Experiment gives Sb2O3 (phase not stated) a cohesive energy of 4.0547 eV per atom (0 K). Experiment gives Sb2O3 (valentinite, Pccn) a density of 5.76 g/cm³ (298 K). PBE predicts that Sb2O3 (#62) has a density ρ of 4.97 g/cm3, a formation energy with respect to competing phases of 91 meV atom⁻¹ and an E_coh per atom of 4.14 eV/atom.
Experiment gives Sb2O5 (C2/c) a density of 6.7 g/cm³ and a cohesive energy of 4.2 eV per atom. r2SCAN+rVV10 predicts that Sb2O5 (#15) has a density ρ of 6.73 g/cm3, a formation energy with respect to competing phases of -137 meV atom⁻¹ and an E_coh per atom of 4.33 eV/atom.
r2SCAN+U+rVV10 gives VCoO4 (#63) a density ρ of 4.59 g/cm3 and a formation energy with respect to competing phases of 40 meV atom⁻¹.
As measured, CrI2 (C2/m) has a density of 5.196 g/cm³ (monoclinic). As measured, CrI2 (phase not stated) has a cohesive energy of 2.65 eV per atom (heats of formation). r2SCAN+rVV10 predicts that CrI2 (#12) has a density ρ of 5.07 g/cm3, a formation energy with respect to competing phases of -21 meV atom⁻¹ and an E_coh per atom of 2.81 eV/atom.
r2SCAN gives Li18Ge4O17 (#82) a density ρ of 3.08 g/cm3, a formation energy with respect to competing phases of 54 meV atom⁻¹ and an E_coh per atom of 4.45 eV/atom.
r2SCAN predicts that Os2MgP2 (#139) has a density ρ of 10.37 g/cm3, an E_coh per atom of 5.40 eV/atom and a Fermi-level density of states of 0.309 per eV per atom.
r2SCAN predicts that FrLiMgI4 (Ama2) has a density ρ of 3.82 g/cm3 and a formation energy with respect to competing phases of 19 meV atom⁻¹.
r2SCAN predicts that ordered K0.5Li0.5O (#5) has a density ρ of 2.52 g/cm3, a formation energy with respect to competing phases of 83 meV atom⁻¹ and an E_coh per atom of 3.34 eV/atom.
r2SCAN+rVV10 gives Sb2Se2S (#62) a density ρ of 5.29 g/cm3, a formation energy with respect to competing phases of 0 meV atom⁻¹ and an E_coh per atom of 3.11 eV/atom.
r2SCAN predicts that Pt2SbSe2 (#194) has a density ρ of 10.61 g/cm3, an E_coh per atom of 4.13 eV/atom and a Fermi-level density of states of 0.352 per eV per atom.
r2SCAN+D4 gives BiAg3S3 (#2) a density ρ of 6.85 g/cm3.
r2SCAN gives Hg2MgCa6 (#71) a density ρ of 3.61 g/cm3 and an E_coh per atom of 1.98 eV/atom.
Experimentally, LuN (Fm-3m) has a density of 11.6 g/cm³. r2SCAN+rVV10 predicts that LuN (Fm-3m) has a density ρ of 11.92 g/cm3, a formation energy with respect to competing phases of -754 meV atom⁻¹ and an E_coh per atom of 6.85 eV/atom.
PBE predicts that TiAl3-type Ga3Nb has a density ρ of 7.79 g/cm3, a formation energy with respect to competing phases of -19 meV atom⁻¹, an E_coh per atom of 4.02 eV/atom and a Fermi-level density of states of 0.178 per eV per atom.
r2SCAN predicts that Y2CI (#194) has a density ρ of 5.79 g/cm3, a formation energy with respect to competing phases of -35 meV atom⁻¹, an E_coh per atom of 5.21 eV/atom and a Fermi-level density of states of 0.57 per eV per atom.
Experiment gives BiOF (zavaritskite, P4/nmm) a density of 9.21 g/cm³ (from X-ray cell). PBE gives BiOF (#166) a density ρ of 8.20 g/cm3, a formation energy with respect to competing phases of 62 meV atom⁻¹ and an E_coh per atom of 4.01 eV/atom.
r2SCAN+rVV10 predicts that Sn2La4BrCl3 (#164) has a density ρ of 5.15 g/cm3, a formation energy with respect to competing phases of 25 meV atom⁻¹ and an E_coh per atom of 4.81 eV/atom.
r2SCAN predicts that Rh3Cu5O8 (#166) has a density ρ of 6.83 g/cm3, a formation energy with respect to competing phases of 17 meV atom⁻¹, an E_coh per atom of 4.42 eV/atom and a Fermi-level density of states of 0.16 per eV per atom.
r2SCAN predicts that Os2Ru4Nd3P6 (#139) has a density ρ of 9.37 g/cm3, a formation energy with respect to competing phases of 57 meV atom⁻¹ and a Fermi-level density of states of 0.47 per eV per atom.
r2SCAN+rVV10 gives Bi2Mg2Sr (#164) a density ρ of 5.82 g/cm3, a formation energy with respect to competing phases of -105 meV atom⁻¹ and an E_coh per atom of 2.89 eV/atom.
r2SCAN+U predicts that WFe2LiO6 (#43) has a density ρ of 6.14 g/cm3 and a formation energy with respect to competing phases of 102 meV atom⁻¹.
r2SCAN predicts that NpLi2N2 (#164) has a density ρ of 7.93 g/cm3 and an E_coh per atom of 4.52 eV/atom.
r2SCAN gives MnK2S2 (#72) a density ρ of 2.46 g/cm3, a formation energy with respect to competing phases of -48 meV atom⁻¹ and an E_coh per atom of 3.52 eV/atom.
r2SCAN gives BaMg3TiN4 (Cm) a density ρ of 4.16 g/cm3, a formation energy with respect to competing phases of -11 meV atom⁻¹ and an E_coh per atom of 4.65 eV/atom.